Calculated properties

hydroxylated (001) face of anatase-phase TiO<sub>2</sub> bearing 4.7 terminal OH groups per square nanometer, surface Ti atom (bonded to 5 O, and to O of the adsorbate; 1.5 Å below the adsorbate-free surface's top heavy atom) beside the adsorbed product of the step O-Ti(OiPr)3* + H2O → O-Ti(OH)(OiPr)2* + iPrOH (earlier: Ti(OiPr)4 binds at O-H and loses OiPr as iPrOH), coverage 0.78 per nm²; r²SCAN ΔSCF on r²SCAN+rVV10 geometries (remark: its lab check passed, but had no case like this; the real surface's full reconstruction is left out; its calibration, in a metal, may not carry over; the product may have lower forms; less sure for a transition metal in a compound); Ti 2p3/2 core-level binding energy (CLBE, from the surface's pre-adsorption vacuum level, aligned to one measured peak) 463.29 eV
indium zinc oxide (amorphous, 5 In per 1 Zn), In atom (bonded to 5 O and 1 H; to 5 O without the defect; 2.34 Å from the defect) at an O vacancy holding two H (charge 0; as two H on metals; the missing O was bonded to 3 In; nearest metals In at 2.0 Å, In at 2.1 Å, In at 2.3 Å, In at 2.8 Å and In at 3.3 Å); HSE06 on r²SCAN geometries (remark: such values missed their lab check, which had only other elements; a learned potential made the glass); ¹¹⁵In nuclear quadrupole coupling constant (C_Q) 253 MHz
AlH(CH<sub>3</sub>)<sub>2</sub>* + CuI* → AlH(CH<sub>3</sub>)<sub>2</sub>I* + Cu* step on the (001) surface of θ-CuAl<sub>2</sub> with Al termination; r²SCAN+rVV10//rev-vdW-DF2 (remark: the same calculation in rev-vdW-DF2 missed its lab check; the surface itself rearranges); reaction barrier referenced to the separately adsorbed reactants 0.60 eV
neutral Al atom interacting with a neutral Ga atom in vacuum, lowest electronic state found, spin-unrestricted; scalar-relativistic r²SCAN; expectation value of the S² operator with the atoms 0.2 Å apart 2.00; expectation value of the S² operator with the atoms 0.25 Å apart 0.00; expectation value of the S² operator with the atoms 0.3 Å apart 0.00; expectation value of the S² operator with the atoms 0.35 Å apart 0.00; expectation value of the S² operator with the atoms 0.4 Å apart 0.00; expectation value of the S² operator with the atoms 0.45 Å apart 0.00